We ran r²SCAN on a (0001) slab of MnAu3 (space group P63/mmc, hexagonal) (7.0 Å film) (remark: not the ground state) and found that its WF is 4.74 eV. When a (10-10) slab of Ba2SrAu6 (space group P6/mmm, hexagonal) (7.1 Å film) is calculated with WC, the WF is 2.89 eV. We ran optB88-vdW on the (110) surface of MgVRu2 (space group P4/mmm) (8.4 Å film) and found that its WF is 4.29 eV. When a (11-20) slab of BaCu2In (space group R-3m, rhombohedral) (6.7 Å film) is calculated with r²SCAN+SOC, the WF is 3.18 eV. We ran r²SCAN on a (100) slab of CaIrCoSi2 (space group I-4m2, tetragonal) (5.9 Å film) and found that its WF is 4.25 eV. We ran GGA-PBEsol on a (110) slab of Sc3AuIn2 (space group P4/mmm, tetragonal) (9.4 Å film) and found that its WF is 3.85 eV. We ran r²SCAN+SOC on a (101) slab of Sc2RuZn2 (space group I4/mmm, tetragonal) (6.3 Å film) and found that its WF is 3.27 eV. We ran DFT-LDA on a (10-10) slab of CaCuAs (space group P-62m, hexagonal) (5.8 Å film) (remark: doubtful) and found that its WF is 2.87 eV. When a (110) slab of Ba4Mg5Y (space group P4/mmm, tetragonal) (11.6 Å film) is calculated with HSE, the WF is 2.54 eV. We ran PBEsol+SOC on a (101)-oriented slab of MoSi2 (about 12 Å thick, with As for the outermost Si) and found that its WF is 4.74 eV. We ran HSE on substitutional P on the S site (P_S) (site 1 of 5) in a sheet of TiSn4S5Se5 (1 in 10) (remark: doubtful) and found that its WF is 6.40 eV. When a (11-20) slab of hexagonal VSi2 (5.3 Å film) is calculated with r²SCAN+D3(BJ), the WF is 4.36 eV. Measurements on VSi2 (P6222) find a work function of 3.2 eV (298 K). When a (11-20) slab of La3P2 (space group R-3m, rhombohedral) (4.1 Å film) is calculated with r²SCAN+SOC, the WF is 2.26 eV. When a (110) slab of Ti2Al3 (space group P4/m, tetragonal) (8.9 Å film) is calculated with GGA-PBEsol, the WF is 3.82 eV. We ran HSE on the (100) surface of ZrPt7Si2 (space group I4/mmm) (6.0 Å film) and found that its WF is 5.05 eV. We ran WC on a (100) slab of ScSbTe (space group I4/mmm, tetragonal) (8.3 Å film) and found that its WF is 4.25 eV.